Relaxed structures from a DFT study of W on Hf's site near the interface of amorphous HfO2 on monolayer WSe2

They can include metastable forms and reference structures, such as a clean host or a free molecule. Learned potentials proposed many of the starting structures, and made any amorphous part.

A periodic cell (H8Hf49O104Se32W17, charge -2), relaxed in r2SCAN+rVV10:
210
Lattice="13.1978 0 0 0 11.4296 0 0 0 20.1295" pbc="T T T"
Se 7.119 9.311 1.38
Se 7.05 3.585 1.534
Se 10.406 3.556 1.545
Se 8.714 6.47 1.549
Se 2.113 0.678 1.643
Se 5.425 0.718 1.634
Se 8.701 0.7 1.59
Se 12.029 0.701 1.597
Se 0.47 3.539 1.612
Se 3.726 3.516 1.606
Se 2.087 6.409 1.625
Se 12.048 6.399 1.59
Se 5.336 6.476 1.617
Se 0.469 9.28 1.587
Se 10.373 9.277 1.6
Se 3.754 9.284 1.67
W 8.724 2.672 3.2
W 7.059 5.484 3.191
W 10.394 5.456 3.214
W 8.591 8.425 3.226
W 5.597 8.483 3.24
W 7.076 10.999 3.244
W 10.376 11.19 3.247
W 2.109 2.58 3.301
W 12.003 2.602 3.265
W 5.427 2.685 3.257
W 0.444 5.448 3.279
W 3.69 5.413 3.265
W 2.06 8.302 3.284
W 12.043 8.297 3.256
W 0.458 11.166 3.292
W 3.761 11.188 3.313
Se 5.401 6.484 4.815
Se 8.707 6.452 4.839
Se 5.497 0.735 4.925
Se 8.693 0.725 4.862
Se 11.992 0.702 4.939
Se 7.113 3.62 4.864
Se 10.347 3.583 4.904
Se 2.074 6.405 4.929
Se 11.985 6.407 4.934
Se 3.798 9.241 4.921
Se 10.344 9.267 4.894
Se 2.106 0.677 4.977
Se 0.438 3.548 4.95
Se 3.75 3.544 4.956
Se 0.446 9.264 4.964
Se 7.103 9.291 5.109
H 2.902 5.439 7.045
H 5.962 6.632 7.001
O 5.631 3.626 7.298
H 8.486 7.175 7.255
H 0.305 0.247 7.616
O 3.861 1.435 7.737
O 3.482 5.889 7.675
O 0.823 1.976 7.846
O 0.084 10.752 7.833
O 10.858 2.449 7.86
O 6.1 6.414 7.942
Hf 5.77 1.779 7.968
O 8.419 7.758 8.028
O 3.528 9.116 8.181
O 7.742 0.999 8.303
O 13.125 4.936 8.473
O 0.952 7.674 8.481
Hf 12.567 3.065 8.685
Hf 5.016 4.733 8.774
O 10.643 6.269 8.944
O 11.857 8.566 8.906
Hf 2.42 1.814 8.983
Hf 2.858 7.35 8.975
Hf 9.609 1.708 9.151
O 3.178 3.798 9.287
O 5.936 9.267 9.267
Hf 0.426 9.574 9.303
O 5.452 0.186 9.443
Hf 9.984 8.156 9.372
Hf 12.667 6.57 9.487
Hf 6.883 7.474 9.519
O 8.786 3.55 9.606
W 4.117 10.148 9.554
O 5.744 2.898 9.693
O 9.681 11.086 9.728
O 2.201 11.275 9.696
Hf 7.425 10.958 9.791
O 4.376 6.527 10.049
O 8.225 9.091 10.027
O 6.501 5.352 10.238
O 11.425 1.423 10.282
O 0.772 2.777 10.287
O 11.519 3.859 10.44
O 2.33 8.952 10.385
Hf 9.91 5.072 10.538
O 1.735 6.17 10.557
O 8.806 6.92 10.745
O 12.988 10.739 10.939
O 8.156 1.306 10.954
Hf 7.214 3.26 11.005
Hf 2.202 4.218 11.044
O 3.026 1.87 11.132
O 13.17 8.076 11.055
O 11.495 6.221 11.307
O 10.516 8.965 11.259
Hf 10.989 11.122 11.35
O 4.06 10.675 11.506
O 6.391 7.806 11.613
O 6.953 10.424 11.724
Hf 12.511 2.667 11.836
Hf 1.71 11.263 11.771
Hf 5.229 6.066 11.876
Hf 1.75 7.772 12.027
O 8.8 4.305 12.064
Hf 8.434 8.707 12.133
O 3.721 4.721 12.234
Hf 4.375 1.252 12.435
O 6.248 1.921 12.357
O 0.761 4.235 12.427
O 3.758 7.776 12.502
O 6.254 4.41 12.583
Hf 11.707 7.698 12.623
Hf 5.223 9.316 12.626
O 0.717 1.327 12.732
O 11.212 1.227 12.774
O 9.324 10.653 12.866
O 1.403 9.608 12.985
Hf 7.588 0.494 13.1
O 2.91 0.249 13.415
O 11.72 3.716 13.405
O 0.474 7.07 13.457
O 9.771 8.081 13.552
O 11.923 9.577 13.584
O 5.552 11.276 13.626
O 8.53 2.228 13.743
O 7.111 8.915 13.751
O 3.699 2.555 13.911
Hf 7.859 4.237 13.898
O 5.238 6.337 14.021
O 8.005 6.241 14.085
O 11.444 6.231 14.129
Hf 13.184 5.08 14.19
Hf 10.482 2.381 14.289
Hf 4.371 4.386 14.396
Hf 1.896 1.659 14.488
O 2.722 5.549 14.577
O 4.716 8.994 14.651
Hf 0.434 9.627 14.835
Hf 10.265 10.005 14.822
O 0.656 3.197 14.891
O 6.296 3.922 15.113
O 9.579 4.236 15.133
Hf 6.63 7.524 15.142
O 7.667 11.335 15.094
Hf 9.762 6.477 15.192
Hf 3.432 7.281 15.236
O 10.172 0.632 15.311
O 1.281 11.333 15.411
Hf 5.614 10.71 15.579
O 1.843 8.499 15.691
O 12.02 10.357 15.914
O 10.206 8.319 15.975
O 11.478 2.57 16.115
O 13.071 5.218 16.228
O 5.132 7.026 16.381
O 2.303 2.109 16.477
O 4.245 3.969 16.493
O 7.952 6.789 16.46
O 6.053 1.115 16.642
O 6.64 9.298 16.592
O 3.988 11.072 16.807
Hf 8.318 0.724 16.921
O 8.133 2.801 16.867
Hf 0.198 3.232 16.943
Hf 11.406 0.526 17.141
Hf 6.213 3.4 17.093
O 10.215 5.771 17.088
O 2.872 6.621 17.06
O 12.687 7.943 17.144
O 9.675 10.539 17.107
Hf 10.065 3.68 17.289
Hf 1.963 0.165 17.416
O 0.089 1.178 17.586
Hf 1.548 7.973 17.834
Hf 10.802 8.796 17.883
O 9.963 1.619 17.995
Hf 3.217 3.141 18.079
O 6.423 5.136 18.059
Hf 12.304 6.06 18.099
O 11.861 4.005 18.228
Hf 4.684 6.504 18.243
O 1.37 9.945 18.245
Hf 5.08 0.514 18.437
O 1.41 3.77 18.378
Hf 8.142 6.418 18.377
O 7.319 0.023 18.514
O 8.813 8.36 18.563
Hf 7.037 9.418 18.62
O 5.219 2.595 18.656
O 11.763 10.478 18.669
O 3.109 1.151 18.778
O 8.97 4.537 18.925
O 6.41 7.48 18.885
O 3.517 8.085 18.907
H 12.706 10.369 18.899
O 0.799 6.566 18.966
O 3.598 4.989 19.121
O 11.057 7.244 19.069
O 5.205 10.098 19.12
H 3.973 8.912 19.201
H 2.683 5.301 19.283
H 8.499 3.984 19.567

A periodic cell (H8Hf49O104Se32W17, net moment 2 μB), relaxed in r2SCAN+rVV10:
210
Lattice="13.1978 0 0 0 11.4296 0 0 0 20.1295" pbc="T T T"
Se 8.673 0.639 1.546
Se 6.988 3.492 1.533
Se 10.337 3.491 1.547
Se 8.659 6.383 1.529
Se 2.029 0.631 1.623
Se 11.968 0.645 1.591
Se 5.327 0.662 1.601
Se 0.399 3.494 1.585
Se 3.661 3.467 1.604
Se 2.03 6.367 1.599
Se 5.299 6.36 1.556
Se 11.971 6.354 1.572
Se 0.399 9.219 1.595
Se 7.016 9.245 1.56
Se 10.325 9.229 1.568
Se 3.658 9.259 1.614
W 5.349 2.571 3.247
W 8.667 2.554 3.194
W 3.669 5.391 3.238
W 7.001 5.412 3.177
W 10.306 5.404 3.204
W 5.34 8.289 3.206
W 8.661 8.281 3.213
W 11.949 8.254 3.247
W 7.019 11.144 3.228
W 10.308 11.128 3.243
W 2.025 2.535 3.28
W 11.947 2.548 3.254
W 0.385 5.4 3.254
W 2.042 8.27 3.272
W 0.391 11.112 3.287
W 3.691 11.133 3.291
Se 7.042 3.527 4.849
Se 5.349 6.364 4.828
Se 8.643 6.357 4.847
Se 5.388 0.677 4.931
Se 8.66 0.67 4.894
Se 11.933 0.651 4.935
Se 0.374 3.51 4.935
Se 3.679 3.501 4.917
Se 10.281 3.516 4.887
Se 11.924 6.349 4.914
Se 2.029 6.351 4.911
Se 0.385 9.199 4.942
Se 3.715 9.207 4.931
Se 7.003 9.223 4.878
Se 10.294 9.217 4.908
Se 2.037 0.636 4.963
H 5.742 6.752 7.065
O 5.474 3.47 7.256
H 2.744 5.784 7.303
H 8.505 7.013 7.322
H 0.393 0.379 7.535
O 0.158 10.877 7.696
O 0.971 2.096 7.776
O 11.026 2.497 7.827
O 3.511 6.165 7.752
O 6.093 6.371 7.883
O 8.42 7.704 7.994
Hf 6.003 1.769 8.084
O 2.917 9.462 8.233
O 4.064 1.013 8.276
O 7.992 1.361 8.456
O 13.149 5.082 8.478
Hf 12.726 3.208 8.613
O 1.096 7.735 8.573
Hf 4.987 4.742 8.712
O 11.958 8.659 8.923
O 6.045 11.151 8.924
O 10.72 6.404 9.039
Hf 2.412 1.894 9.1
O 3.173 3.813 9.116
Hf 0.637 9.686 9.13
Hf 3.043 7.59 9.228
W 4.131 10.572 9.189
Hf 10.024 8.26 9.311
Hf 9.969 2.02 9.358
O 5.006 8.557 9.385
Hf 6.842 7.493 9.477
O 8.802 3.743 9.595
Hf 12.778 6.72 9.572
O 5.825 2.925 9.697
O 9.893 11.2 9.718
O 8.122 9.196 9.837
O 2.132 11.371 9.777
Hf 7.839 11.228 9.877
O 0.851 2.928 10.233
O 6.497 5.497 10.154
O 4.073 6.023 10.24
O 11.75 1.329 10.316
O 11.333 3.645 10.307
Hf 9.949 5.186 10.597
O 1.638 6.26 10.625
O 8.805 7.024 10.717
O 2.17 9.036 10.679
O 13.059 10.583 10.934
Hf 7.329 3.323 11.006
Hf 2.38 4.371 10.998
O 8.405 1.445 11.088
O 3.181 2.155 11.112
O 13.099 8.013 11.236
O 10.489 8.967 11.225
O 4.327 10.813 11.274
O 11.586 6.052 11.415
Hf 11.164 11.092 11.376
O 6.406 7.837 11.58
O 7.078 10.494 11.669
Hf 12.657 2.632 11.819
Hf 1.729 10.952 11.82
Hf 5.245 6.06 11.899
O 8.881 4.331 12.115
Hf 8.446 8.738 12.068
Hf 1.695 7.723 12.175
O 6.299 1.908 12.273
Hf 4.396 1.291 12.383
O 0.888 4.245 12.385
O 3.775 4.669 12.394
O 3.822 7.808 12.405
O 6.364 4.445 12.49
Hf 5.268 9.378 12.546
O 0.785 1.235 12.642
Hf 11.674 7.642 12.68
O 11.279 1.219 12.775
O 9.373 10.661 12.877
Hf 7.639 0.515 13.114
O 1.362 9.491 13.193
O 2.975 0.144 13.326
O 11.789 3.697 13.345
O 9.719 8.041 13.516
O 5.605 11.294 13.589
O 0.407 7.113 13.657
O 7.134 8.939 13.694
O 11.89 9.526 13.672
O 8.558 2.239 13.792
Hf 7.848 4.211 13.923
O 3.691 2.461 13.979
Hf 0.033 5.038 14.137
O 7.968 6.213 14.091
O 5.213 6.295 14.057
O 11.421 6.17 14.161
Hf 10.533 2.393 14.258
Hf 1.881 1.51 14.447
Hf 4.249 4.35 14.435
O 2.649 5.612 14.576
O 4.778 8.995 14.589
O 0.699 3.114 14.833
Hf 10.213 10.031 14.797
O 6.219 3.863 15.049
O 9.6 4.249 15.143
Hf 6.624 7.531 15.067
Hf 0.322 9.382 15.065
O 7.703 11.327 15.094
Hf 9.736 6.481 15.165
O 10.202 0.65 15.314
Hf 3.484 7.293 15.265
O 1.219 11.23 15.435
Hf 5.619 10.718 15.527
O 2.053 8.595 15.799
O 10.17 8.335 15.942
O 11.922 10.306 16.034
O 11.506 2.585 16.104
O 13.147 5.172 16.159
O 7.935 6.847 16.43
O 5.183 7.109 16.403
O 2.285 2.067 16.475
O 4.208 3.98 16.528
O 6.064 1.123 16.609
O 6.666 9.335 16.57
O 12.883 8.003 16.836
O 4.009 11.054 16.788
Hf 8.303 0.766 16.913
O 8.123 2.848 16.855
Hf 0.245 3.201 16.894
Hf 6.188 3.378 17.048
Hf 11.395 0.568 17.147
O 10.18 5.828 17.107
O 2.943 6.572 17.081
O 9.601 10.583 17.157
Hf 10.089 3.711 17.266
Hf 1.944 0.132 17.398
O 0.083 1.173 17.601
Hf 1.679 7.998 17.846
Hf 10.803 8.894 17.8
Hf 12.372 6.111 17.911
O 9.956 1.675 17.994
O 6.446 5.123 18.023
Hf 3.209 3.099 18.086
O 11.895 4.087 18.169
Hf 4.737 6.463 18.223
Hf 8.167 6.414 18.309
O 1.383 9.944 18.323
Hf 5.084 0.483 18.393
O 1.415 3.756 18.372
O 7.305 0.041 18.515
Hf 7.085 9.416 18.523
O 5.231 2.559 18.64
O 8.869 8.353 18.597
O 11.727 10.539 18.714
O 3.118 1.108 18.779
O 8.99 4.55 18.927
O 0.801 6.599 18.888
O 11.275 7.397 18.943
O 6.458 7.483 18.895
O 3.604 8.07 18.933
H 12.67 10.42 18.939
O 3.629 4.956 19.142
O 5.265 10.074 19.145
H 2.708 5.273 19.239
H 4.11 8.902 19.15
H 8.453 3.961 19.474

A periodic cell (H8Hf49O104Se32W17, charge -1, net moment 1 μB), relaxed in r2SCAN+rVV10:
210
Lattice="13.1978 0 0 0 11.4296 0 0 0 20.1295" pbc="T T T"
Se 8.687 0.642 1.547
Se 5.362 0.682 1.507
Se 7.001 3.496 1.537
Se 10.362 3.495 1.542
Se 8.68 6.39 1.509
Se 2.062 0.621 1.637
Se 11.995 0.656 1.571
Se 0.429 3.495 1.585
Se 3.688 3.466 1.613
Se 12.004 6.345 1.582
Se 2.061 6.361 1.607
Se 5.316 6.368 1.552
Se 0.421 9.215 1.587
Se 10.353 9.236 1.555
Se 3.669 9.284 1.63
Se 7.033 9.259 1.553
W 5.37 2.506 3.244
W 11.973 2.549 3.249
W 8.693 2.561 3.186
W 3.705 5.4 3.244
W 7.027 5.439 3.169
W 10.321 5.409 3.196
W 5.359 8.295 3.199
W 8.694 8.285 3.196
W 11.97 8.258 3.241
W 10.349 11.131 3.228
W 6.982 11.184 3.217
W 2.044 2.533 3.28
W 0.416 5.395 3.262
W 2.044 8.264 3.27
W 0.389 11.103 3.278
W 3.801 11.192 3.282
Se 7.058 3.529 4.834
Se 5.383 6.383 4.833
Se 8.667 6.371 4.842
Se 2.07 0.621 4.945
Se 8.678 0.669 4.872
Se 11.955 0.658 4.936
Se 0.4 3.502 4.941
Se 3.709 3.492 4.908
Se 10.303 3.521 4.877
Se 2.054 6.354 4.914
Se 11.941 6.351 4.91
Se 0.4 9.2 4.939
Se 3.736 9.233 4.912
Se 7.027 9.238 4.858
Se 10.314 9.223 4.898
Se 5.452 0.696 5.012
H 3.011 5.588 6.947
H 5.978 6.488 7.029
O 5.511 3.476 7.259
H 8.531 7.061 7.274
H 0.319 0.293 7.583
O 3.569 5.93 7.66
O 0.876 2.027 7.831
O 10.943 2.53 7.838
O 0.065 10.801 7.775
O 3.925 1.226 7.927
O 6.233 6.17 7.91
Hf 5.831 1.68 7.959
O 8.414 7.724 7.971
O 3.046 9.338 8.083
O 7.876 1.141 8.361
O 13.133 5.025 8.452
O 1.046 7.689 8.498
Hf 12.653 3.156 8.668
Hf 5.014 4.632 8.769
Hf 2.998 7.442 8.947
O 11.907 8.613 8.89
Hf 2.423 1.806 9.031
O 10.658 6.357 8.979
O 5.724 11.145 9.134
Hf 9.761 1.841 9.195
O 5.197 8.469 9.189
Hf 0.581 9.628 9.204
O 3.198 3.723 9.285
Hf 9.989 8.242 9.31
Hf 12.72 6.666 9.503
Hf 6.876 7.386 9.464
W 4.037 10.122 9.499
O 8.818 3.631 9.608
O 5.818 2.817 9.679
O 9.781 11.116 9.704
O 2.138 11.27 9.706
O 8.067 9.146 9.866
Hf 7.659 11.142 9.864
O 6.487 5.361 10.228
O 4.108 6.14 10.156
O 11.534 1.415 10.281
O 0.826 2.875 10.286
O 11.491 3.833 10.41
O 2.433 8.95 10.443
Hf 9.948 5.14 10.562
O 1.588 6.224 10.585
O 8.801 6.994 10.719
O 13.051 10.737 10.915
O 8.306 1.369 11.017
Hf 7.265 3.284 11.008
Hf 2.248 4.37 11.004
O 3.044 1.764 11.145
O 13.174 8.149 11.075
O 10.471 8.986 11.21
O 11.555 6.211 11.332
Hf 11.095 11.131 11.353
O 4.144 10.681 11.476
O 6.366 7.79 11.58
O 7.006 10.445 11.714
Hf 12.572 2.715 11.837
Hf 1.735 11.284 11.781
Hf 5.2 6.035 11.877
Hf 1.74 7.801 12.037
O 8.832 4.342 12.081
Hf 8.422 8.712 12.079
O 6.285 1.883 12.303
O 3.711 4.66 12.338
O 0.818 4.263 12.428
Hf 4.397 1.245 12.471
O 3.782 7.777 12.485
O 6.282 4.399 12.552
Hf 11.706 7.719 12.619
Hf 5.247 9.313 12.631
O 0.741 1.345 12.737
O 11.249 1.256 12.761
O 9.344 10.665 12.872
O 1.418 9.629 13.004
Hf 7.626 0.491 13.133
O 2.936 0.226 13.441
O 11.768 3.739 13.413
O 0.469 7.15 13.505
O 9.759 8.077 13.51
O 11.91 9.622 13.541
O 5.583 11.271 13.636
O 7.123 8.894 13.723
O 8.539 2.24 13.761
Hf 7.849 4.231 13.907
O 3.729 2.52 13.974
O 5.216 6.308 14.035
O 7.995 6.232 14.089
O 11.464 6.251 14.134
Hf 0.038 5.106 14.194
Hf 10.509 2.398 14.272
Hf 4.312 4.388 14.431
Hf 1.908 1.641 14.503
O 2.66 5.579 14.594
O 4.736 8.99 14.649
Hf 0.431 9.608 14.825
Hf 10.255 10.021 14.794
O 0.701 3.215 14.903
O 6.264 3.909 15.101
O 9.591 4.245 15.129
Hf 6.622 7.508 15.116
O 7.681 11.321 15.115
Hf 9.768 6.482 15.169
O 10.186 0.645 15.297
Hf 3.422 7.294 15.252
O 1.275 11.319 15.425
Hf 5.607 10.718 15.586
O 1.863 8.531 15.724
O 10.197 8.328 15.948
O 12.013 10.344 15.902
O 11.493 2.575 16.106
O 13.078 5.224 16.233
O 7.947 6.818 16.45
O 5.132 7.044 16.384
O 2.31 2.097 16.5
O 4.227 3.996 16.529
O 6.635 9.301 16.596
O 6.056 1.112 16.653
O 3.99 11.059 16.824
Hf 8.326 0.727 16.934
O 8.131 2.808 16.869
Hf 0.206 3.236 16.943
Hf 11.414 0.527 17.122
Hf 6.205 3.391 17.082
O 10.191 5.788 17.091
O 2.871 6.618 17.071
O 12.697 7.949 17.132
O 9.677 10.547 17.108
Hf 10.07 3.684 17.273
Hf 1.959 0.155 17.428
O 0.091 1.177 17.589
Hf 1.554 7.98 17.848
Hf 10.807 8.804 17.853
O 9.973 1.625 17.986
O 6.439 5.13 18.047
Hf 3.212 3.13 18.101
Hf 12.306 6.069 18.087
O 11.857 4.018 18.223
Hf 4.691 6.483 18.231
Hf 8.161 6.412 18.349
O 1.371 9.944 18.292
O 1.406 3.766 18.396
O 7.326 0.005 18.524
Hf 5.084 0.507 18.45
O 8.814 8.367 18.586
Hf 7.029 9.396 18.578
O 5.22 2.589 18.658
O 11.772 10.474 18.656
O 3.113 1.135 18.799
O 8.977 4.532 18.924
O 6.417 7.465 18.903
O 3.538 8.07 18.918
H 12.723 10.357 18.859
O 0.79 6.575 18.979
O 3.597 4.985 19.141
O 11.064 7.262 19.06
O 5.22 10.083 19.15
H 4.011 8.9 19.181
H 2.679 5.299 19.277
H 8.47 3.963 19.521

A periodic cell (H8Hf49O104Se32W17), relaxed in r2SCAN+rVV10:
210
Lattice="13.1978 0 0 0 11.4296 0 0 0 20.1295" pbc="T T T"
Se 8.639 0.65 1.548
Se 6.957 3.502 1.529
Se 10.304 3.499 1.545
Se 5.273 6.377 1.55
Se 8.63 6.394 1.524
Se 1.999 0.643 1.617
Se 5.3 0.671 1.599
Se 11.936 0.657 1.59
Se 0.366 3.505 1.584
Se 3.631 3.476 1.598
Se 2 6.377 1.596
Se 11.942 6.364 1.567
Se 0.369 9.23 1.589
Se 10.294 9.242 1.564
Se 3.631 9.271 1.608
Se 6.985 9.258 1.554
W 5.319 2.581 3.245
W 8.633 2.566 3.195
W 3.643 5.403 3.23
W 6.97 5.423 3.171
W 10.277 5.413 3.199
W 5.312 8.304 3.204
W 8.63 8.293 3.208
W 11.919 8.265 3.242
W 10.278 11.139 3.241
W 6.987 11.151 3.23
W 1.994 2.546 3.276
W 11.915 2.558 3.254
W 0.355 5.41 3.254
W 2.012 8.282 3.266
W 0.361 11.122 3.282
W 3.66 11.144 3.286
Se 7.006 3.543 4.849
Se 5.319 6.379 4.823
Se 8.614 6.367 4.836
Se 5.352 0.687 4.93
Se 8.629 0.68 4.893
Se 11.905 0.658 4.934
Se 0.343 3.519 4.934
Se 3.648 3.514 4.909
Se 10.25 3.527 4.887
Se 2.003 6.362 4.907
Se 11.893 6.361 4.91
Se 0.354 9.209 4.937
Se 3.682 9.22 4.928
Se 6.974 9.232 4.879
Se 10.264 9.227 4.903
Se 2.007 0.648 4.956
H 5.999 6.555 7.001
O 5.393 3.316 7.236
H 2.887 5.991 7.188
H 8.736 6.972 7.26
H 0.494 0.334 7.548
O 0.255 10.831 7.692
O 1.103 2.122 7.761
O 11.164 2.5 7.811
O 6.323 6.123 7.806
O 3.598 6.254 7.79
O 8.594 7.655 7.932
Hf 5.988 1.694 8.11
O 0.101 5.153 8.444
O 8.007 1.357 8.472
O 3.234 9.567 8.484
Hf 12.875 3.27 8.552
O 1.227 7.86 8.628
O 4.218 0.861 8.69
Hf 5.033 4.67 8.692
O 6.28 10.884 8.685
O 12.032 8.676 8.932
O 3.212 3.799 9.108
O 10.844 6.401 9.056
O 5.321 8.342 9.101
Hf 2.468 1.829 9.169
Hf 10.089 2.048 9.332
Hf 3.101 7.545 9.341
Hf 10.118 8.255 9.312
Hf 0.603 9.765 9.271
W 4.65 10.233 9.347
Hf 7.051 7.316 9.395
O 8.911 3.746 9.585
Hf 12.88 6.749 9.572
O 5.905 2.93 9.668
O 9.999 11.162 9.651
O 8.23 9.145 9.812
Hf 8.009 11.205 9.818
O 1.746 0.119 9.911
O 6.571 5.416 10.141
O 0.884 2.971 10.219
O 11.442 3.666 10.247
O 4.139 5.932 10.216
O 11.75 1.331 10.384
Hf 10.065 5.174 10.621
O 1.739 6.332 10.618
O 8.883 6.965 10.685
O 2.171 9.171 10.75
Hf 7.414 3.334 10.973
Hf 2.444 4.377 10.99
O 8.513 1.413 11.073
O 12.964 10.534 11.109
O 3.177 2.268 11.168
O 13.151 8.03 11.236
O 10.518 8.949 11.236
O 4.338 11.007 11.195
O 11.685 6.058 11.435
O 6.472 7.813 11.473
Hf 11.124 11.113 11.45
O 7.093 10.51 11.556
Hf 12.69 2.672 11.812
Hf 5.314 6.063 11.867
Hf 1.677 11.03 11.877
Hf 8.449 8.705 12.025
O 8.967 4.315 12.119
O 6.344 1.919 12.192
Hf 1.72 7.798 12.206
O 3.869 7.816 12.201
Hf 4.418 1.382 12.397
O 0.921 4.307 12.365
O 6.437 4.447 12.449
O 3.827 4.685 12.406
Hf 5.277 9.433 12.35
O 0.782 1.308 12.701
Hf 11.692 7.678 12.689
O 11.292 1.248 12.82
O 9.369 10.659 12.851
Hf 7.654 0.523 13.054
O 3.004 0.204 13.321
O 11.823 3.729 13.338
O 1.381 9.523 13.261
O 9.711 8.042 13.5
O 5.629 11.324 13.508
O 7.101 8.957 13.6
O 0.408 7.17 13.671
O 11.869 9.549 13.701
O 8.544 2.246 13.788
Hf 7.851 4.223 13.911
O 3.714 2.516 14.015
O 7.959 6.232 14.048
O 5.207 6.334 14.002
Hf 0.058 5.088 14.125
Hf 10.535 2.439 14.249
O 11.428 6.204 14.158
Hf 4.219 4.428 14.446
Hf 1.908 1.56 14.475
O 2.624 5.718 14.536
O 4.734 9.012 14.509
O 0.751 3.187 14.846
Hf 10.176 10.072 14.815
O 6.195 3.929 15.02
Hf 6.603 7.566 14.998
O 7.716 11.303 15.034
O 9.611 4.286 15.124
Hf 9.723 6.513 15.135
Hf 0.302 9.418 15.091
O 10.172 0.703 15.321
Hf 3.466 7.372 15.278
Hf 5.587 10.723 15.438
O 1.208 11.278 15.444
O 2.043 8.66 15.849
O 10.166 8.363 15.929
O 11.899 10.356 16.043
O 11.517 2.619 16.092
O 13.146 5.219 16.156
O 7.916 6.89 16.38
O 5.178 7.122 16.361
O 6.064 1.15 16.524
O 2.288 2.101 16.495
O 4.191 4.035 16.536
O 6.635 9.354 16.499
O 3.999 11.083 16.733
Hf 8.29 0.802 16.832
O 8.114 2.889 16.797
O 12.867 8.053 16.843
Hf 0.249 3.251 16.896
Hf 6.18 3.408 17.008
Hf 11.385 0.617 17.147
O 10.149 5.865 17.097
O 2.935 6.615 17.082
O 9.576 10.604 17.119
Hf 10.083 3.744 17.251
Hf 1.93 0.162 17.404
O 0.075 1.215 17.607
Hf 10.798 8.931 17.787
Hf 12.362 6.155 17.901
Hf 1.681 8.041 17.875
O 9.93 1.716 17.97
O 6.447 5.149 17.989
Hf 3.214 3.126 18.098
O 11.886 4.13 18.156
Hf 4.741 6.486 18.193
Hf 5.093 0.499 18.321
Hf 8.166 6.441 18.257
O 7.295 0.068 18.438
O 1.419 3.787 18.383
Hf 7.084 9.442 18.445
O 1.375 9.983 18.351
O 5.246 2.569 18.598
O 8.861 8.38 18.565
O 11.688 10.588 18.719
O 3.135 1.123 18.767
O 6.453 7.515 18.849
O 8.976 4.574 18.904
O 0.785 6.633 18.89
O 11.261 7.437 18.936
O 3.614 8.098 18.928
H 12.624 10.477 18.969
O 3.647 4.985 19.144
H 4.13 8.927 19.138
O 5.274 10.1 19.1
H 2.728 5.301 19.258
H 8.431 3.988 19.447
